DFT results

| compound | space group | theory | result |
|---|---|---|---|
| CsPuSnTe3 | P21/m | r²SCAN+rVV10 | effective density of valence states at 300 K 7.8e+19 per cm³; distance to the next valence band of its spin 0.02 eV; distance to the valence top of the other spin 0.26 eV |
| sodium lithium manganese oxide (Na$_2$Li$_2$MnO$_4$) | C2/m, #12 | r²SCAN+U | effective density of valence states at 300 K 1.8e+20 per cm³; distance to the next valence band of its spin 0.30 eV; distance to the valence top of the other spin 0.19 eV |
| Na5Fe3F14 | P21/c | r²SCAN+U | effective density of valence states at 300 K 1.1e+21 per cm³; distance to the next valence band of its spin 0.00 eV; distance to the valence top of the other spin 0.30 eV |
| uranium oxide (U$_6$O$_{11}$) | Cm, #8 | r²SCAN+U | effective density of valence states at 300 K 9.9e+20 per cm³; distance to the next valence band of its spin 0.33 eV |
| indium gallium neptunium chloride (In$_2$GaNpCl$_6$) | R3, #146 | r²SCAN+rVV10 | effective density of valence states at 300 K 7.7e+20 per cm³; distance to the next valence band of its spin 0.09 eV; distance to the valence top of the other spin 1.11 eV |
| cerium tantalate | I4$_1$/a, #88 | r²SCAN+U | effective density of valence states at 300 K 7e+20 per cm³; distance to the next valence band of its spin 0.00 eV; distance to the valence top of the other spin 2.99 eV |
| rubidium copper plutonium chloride (RbCuPuCl$_5$) | C2/c, #15 | r²SCAN+rVV10 | effective density of valence states at 300 K 5.8e+20 per cm³; distance to the next valence band of its spin 0.00 eV; distance to the valence top of the other spin 0.19 eV |
| barium cobalt rhenium oxide (Ba$_4$CoRe$_2$O$_{12}$) | R-3m, #166 | r²SCAN+U | effective density of valence states at 300 K 3.9e+20 per cm³; distance to the next valence band of its spin 0.10 eV; distance to the valence top of the other spin 0.47 eV |
| potassium plutonium oxide (KPuO$_2$) | P6$_3$/mmc, #194 | DFT-r2SCAN | effective density of valence states at 300 K 5.5e+19 per cm³; distance to the next valence band of its spin 0.00 eV |
| Li$_2$CrV(P$_2$O$_7$)$_2$ | P1, #1 | r²SCAN+U | effective density of valence states at 300 K 7.7e+20 per cm³; distance to the next valence band of its spin 0.15 eV; distance to the valence top of the other spin 1.54 eV |
| Sc2CrF8 | C2/m | r²SCAN+U | effective density of valence states at 300 K 3.2e+20 per cm³; distance to the next valence band of its spin 0.92 eV |
| hexagonal rubidium nickel fluoride | P6$_3$/mmc, #194 | r²SCAN+U | effective density of valence states at 300 K 1.5e+21 per cm³; distance to the next valence band of its spin 0.00 eV; distance to the valence top of the other spin 0.14 eV |
| cesium manganese oxide (Cs$_3$MnO$_4$) | Imm2, #44 | r²SCAN+U | effective density of valence states at 300 K 8.1e+20 per cm³; distance to the next valence band of its spin 0.00 eV; distance to the valence top of the other spin 1.19 eV |
| CrCl$_3$·6H$_2$O | R-3c, #167 | r²SCAN+U+rVV10 | effective density of valence states at 300 K 6e+20 per cm³; distance to the next valence band of its spin 0.00 eV; distance to the valence top of the other spin 0.00 eV |
| sodium manganese uranium selenide (Na$_2$MnUSe$_4$) | P2/m, #10 | DFT-r2SCAN | effective density of valence states at 300 K 2.8e+20 per cm³; distance to the next valence band of its spin 0.31 eV; distance to the valence top of the other spin 1.22 eV |
| NiRe$_2$O$_8$·4H$_2$O | P-1, #2 | r²SCAN+U+rVV10 | effective density of valence states at 300 K 8.4e+20 per cm³; distance to the next valence band of its spin 0.24 eV; distance to the valence top of the other spin 0.36 eV |
| GaAm2SbO7 | Imma | DFT-r2SCAN | effective density of valence states at 300 K 2.1e+20 per cm³; distance to the next valence band of its spin 0.06 eV; distance to the valence top of the other spin 2.17 eV |
| cesium magnesium neptunium telluride (CsMgNpTe$_3$) | Cmcm, #63 | r²SCAN+rVV10 | effective density of valence states at 300 K 4.7e+19 per cm³; distance to the next valence band of its spin 0.00 eV; distance to the valence top of the other spin 1.04 eV |
| Co6OF11 | Amm2 | r²SCAN+U | effective density of valence states at 300 K 4.5e+20 per cm³; distance to the next valence band of its spin 0.17 eV; distance to the valence top of the other spin 0.26 eV |
| barium titanium oxide (BaTi$_6$O$_{12}$) | P-1, #2 | r²SCAN+U | effective density of valence states at 300 K 4.8e+20 per cm³; distance to the next valence band of its spin 0.00 eV; distance to the valence top of the other spin 2.79 eV |
| barium vanadium oxide (BaVO$_3$) | Cm, #8 | r²SCAN+U | effective density of valence states at 300 K 2.8e+20 per cm³; distance to the next valence band of its spin 0.00 eV; distance to the valence top of the other spin 1.75 eV |
| lanthanum rhenium oxide (La$_6$ReO$_{12}$) | R-3, #148 | DFT-r2SCAN | effective density of valence states at 300 K 2.5e+20 per cm³; distance to the next valence band of its spin 2.03 eV; distance to the valence top of the other spin 2.12 eV |
| AuRu$_2$O$_3$F$_6$ | Cm, #8 | DFT-r2SCAN | effective density of valence states at 300 K 1e+20 per cm³; distance to the next valence band of its spin 0.30 eV; distance to the valence top of the other spin 0.11 eV |
| K2Cr2NpS6 | C2/m | DFT-r2SCAN | effective density of valence states at 300 K 5.5e+20 per cm³; distance to the next valence band of its spin 0.05 eV; distance to the valence top of the other spin 0.62 eV |
| CaNi2(VO)2(PO4)4 | Pmc21 | r²SCAN+U | effective density of valence states at 300 K 2.7e+20 per cm³; distance to the next valence band of its spin 0.00 eV; distance to the valence top of the other spin 0.16 eV |
| MnNpBr6 | R-3 | r²SCAN+U+rVV10 | effective density of valence states at 300 K 3e+20 per cm³; distance to the next valence band of its spin 0.00 eV; distance to the valence top of the other spin 0.65 eV |
| Mn2FeSnO6 | P1 | r²SCAN+U | effective density of valence states at 300 K 1.1e+20 per cm³; distance to the next valence band of its spin 0.43 eV; distance to the valence top of the other spin 1.46 eV |
| ilmenite-type ZnMnO$_3$ | - | r²SCAN+U | effective density of valence states at 300 K 3.5e+20 per cm³; distance to the next valence band of its spin 0.16 eV; distance to the valence top of the other spin 0.42 eV |
| TlTc(SO$_4$)$_2$ | R-3, #148 | DFT-r2SCAN | effective density of valence states at 300 K 4.4e+20 per cm³; distance to the next valence band of its spin 2.73 eV; distance to the valence top of the other spin 0.78 eV |
| CuSc2(P2O7)2 | P21/c | DFT-r2SCAN | effective density of valence states at 300 K 1.8e+20 per cm³; distance to the next valence band of its spin 0.00 eV; distance to the valence top of the other spin 0.26 eV |
| cesium thulium neptunium selenide (Cs$_2$TmNpSe$_4$) | P2/m, #10 | r²SCAN+rVV10 | effective density of valence states at 300 K 4.4e+19 per cm³; distance to the next valence band of its spin 0.17 eV; distance to the valence top of the other spin 1.63 eV |
| NiCr3P6Te2O24 | P1 | r²SCAN+U | effective density of valence states at 300 K 5.2e+20 per cm³; distance to the next valence band of its spin 0.37 eV; distance to the valence top of the other spin 0.42 eV |